Computed values

| formula | case | theory | remark | Al 2p3/2 core-level shift with respect to the substrate line [eV] | ΔBE_initial(Al 2p3/2) vs. substrate peak [eV] | core-hole screening contribution to the Al 2p3/2 BE shift relative to the substrate signal [eV] |
|---|---|---|---|---|---|---|
| F-terminated amorphous Al2O3 (7.2 F nm⁻²) | surface Al atom (bonded to F and 4 O, and to O of the adsorbate; 1.8 Å below the adsorbate-free surface's top heavy atom) beside intact adsorbed CoCp(CO)2, θ = 0.90 nm⁻² | r²SCAN ΔSCF on r²SCAN+rVV10 geometries | its lab check passed, but had no case like this; one small patch, and a learned potential made the glass; the surface is metastable, as it has a lower form; a bond of the surface opens | 0.60 | 0.56 | 0.04 |